Computed values

[DD-PBE0 on HSE06 geometries] diamond cubic Si (Fd-3m), In on Si's site next to interstitial Fe, charge 0, spin 3/2, about C2v symmetry: net spin on all the Fe atoms = 2.48 electrons, net spin on all the In atoms = 0.07 electrons, net spin on all the Si atoms = 0.45 electrons
[PBEsol on HSE06 geometries] monoclinic ZrO2 (P21/c), Fe on Zr's site, charge 0, spin 2, about C1 symmetry (remark: the ground state is unsure): net spin on all the Fe atoms = 3.27 electrons, net spin on all the O atoms = 0.67 electrons, net spin on all the Zr atoms = 0.06 electrons
[DD-PBE0 on HSE06 geometries] wurtzite GaN (P63mc, No. 186), complex of a H interstitial and a Fe-for-Ga substitution (H(i)–Fe(Ga)), charge q = 0, electron spin 2, symmetry ≈ Cs: net spin on all the Fe atoms = 3.53 electrons, net spin on all the Ga atoms = 0.08 electrons, net spin on all the H atoms = 0.01 electrons, net spin on all the N atoms = 0.39 electrons
[DD-PBE0 on HSE06 geometries] beta-Si3N4, Fe interstitial (Fe(i)), q = +1, S = 3/2, approximately S6 symmetry: net spin on all the Fe atoms = 2.93 electrons, net spin on all the N atoms = 0.10 electrons, net spin on all the Si atoms = -0.03 electrons